Calculated properties

compound & space group & system & theory & remark & result \\
\hline
hexagonal TiAl & #187 & biaxial ε$_∥$ = +0.8%, (11$\bar{2}$0) plane & PBE & - & mean atomic volume 17 Å^3/atom \\
tetragonal Cu$_2$ZnHfSe$_4$ & #82 & -1% [001] uniaxial strain & MACE-MPA-0 (machine-learned potential) & - & mean atomic volume 24 Å^3/atom \\
monoclinic Hf$_5$ZrCN$_5$ & #8 & -2.4% [001] uniaxial strain & r²SCAN+rVV10 & - & near-Fermi-level density of states (DOS, window half-width ≈ 0.4 eV) 0.269 states/eV per atom \\
rhombohedral MnCo$_3$Ni & #160 & at 2 GPa & AM05 & - & near-Fermi-level density of states (DOS, window half-width ≈ 0.2 eV) 1.375 states/eV per atom; spin polarisation of the electronic states near the Fermi level -19.43 %; max. atomic spin moment m$_s$ 1.516 μB \\
LiPTeO6 & Imma & - & HSE06@PBE & - & computed band gap 3.6 eV \\
monoclinic WZrS$_2$Te$_2$ & #6 & - & PBE+D3(BJ) & - & near-Fermi-level density of states (DOS, window half-width ≈ 0.4 eV) 0.320 states/eV per atom \\
monoclinic InGaPAs & #8 & biaxial ε$_∥$ = +1.5%, (001) plane & PBE & - & a-axis length 13.93 Å; unit-cell edge length b 4.189 Å; c 7.104 Å; crystal density 4.735 g cm⁻³; average distance from each atom to its closest neighbor 2.484 Å; distance from indium to the closest atom in its first coordination shell 2.580 Å \\
SnGe & I-4m2 & - & PET-OMat-S (machine-learned potential) & without LO-TO splitting & highest optical phonon frequency at Γ 135 cm^-1 \\
orthorhombic In$_2$PAs & #31 & +0.75% shear, axes [010] and [001] & r2SCAN & - & average distance from each atom to its closest neighbor 2.579 Å; distance from indium to the closest atom in its first coordination shell 2.556 Å; longest In–neighbour distance in the first coordination sphere 2.641 Å \\
monoclinic SnGeSiN$_4$ & #6 & - & PBE+D3(BJ) & doubtful: it includes the strain energy of another functional's geometry & formation energy from the elements -0.3 eV per atom \\
tetragonal Pb$_2$AsVO$_6$ & #123 & - & PBEsol & - & magnetic moment 0.1 Bohr magnetons per atom \\
rhombohedral K$_2$ClBr & #166 & biaxial ε$_∥$ = -3%, (0001) plane & BLYP & - & computed E$_g$^dir 4.320 eV \\